Simulation summary

the gas-phase dissociation IrBr(CO) → IrBr + CO
functional: r²SCAN-D4//ωB97X-D3(BJ)
remark: not checked against measurements
bond dissociation energy D_0: 2.90 eV